{"compound": "a-SiO2 with an OH site density of 4.1 sites/nm²", "system": "reaction O-[C3H9Si]* + Ru(EtCp)(dmpd) → O-Ru(EtCp)* + [C3H9Si]dmpd (Ru(EtCp)(dmpd) = (2,4-dimethylpentadienyl)(ethylcyclopentadienyl)ruthenium) at a full inhibitor layer of (dimethylamino)trimethylsilane (bound by SiMe3(NMe2) + H* → SiC3H9* + C2H7N; 2.8 per nm²), 1.45 nm² supercell", "method": "rev-vdW-DF2//r²SCAN+rVV10", "remark": "not checked against measurements; from a constrained structure, not a true saddle; one patch of a glass that a learned potential made; the slab has a lower form", "ΔETS (vs. separated reactants) [eV]": 3.58, "activation barrier from the adsorbed state [eV]": 4.05}